Simulation summary

CePtSi [I4$_{1}$md, no. 109], arsenic substituting for silicon ($\mathrm{As_{Si}}$), 25% As doping by mBEEF → near-Fermi-level density of states (DOS, window half-width ≈ 0.4 eV) 1.183 states/eV per atom, spin polarization near E$_{F}$ 56.18 %, cell spin magnetic moment 4.314 Bohr magnetons, maximum site-projected spin moment 0.895 Bohr magnetons
VTe$_{5}$ [Cmcm, no. 63], 2D sheet, 1L by rVV10 → net magnetization 0.2 μB per atom